Calculated properties

HSE06, as a correction to r2SCAN+rVV10 run on orthorhombic CsPrMgTe3 (Cmcm, orthorhombic), (010)-oriented surface, against: GaAs (remark: 4f levels left out) finished: HSE06 depth of the valence band maximum below the vacuum level = 3.66 eV, depth of the HSE06 conduction band minimum below the vacuum level = 1.39 eV
r2SCAN+rVV10 run on CsTe4 (P21/c) finished: average volume per atom = 40.9 Å3/atom
HSE run on rhombohedral MoSiN3H (R3m, rhombohedral) finished: theoretical E_g^dir = 2.62 eV
r²SCAN run on triclinic Ca5Zn3Ge4O16 (P-1, triclinic), (001)-oriented surface finished: γ_surf = 1.18 J/m²